TaTiNb4Si4 in P4/m
functional: r²SCAN
density of states within about 0.4 eV of the Fermi level: 0.471 states/eV per atom
highest zone-centre vibration of the computed cell: 484.9 cm⁻¹
energy of mixing from TiNb2Si2 and TaNb2Si2 in the P4/mbm structure: -2.572 meV/atom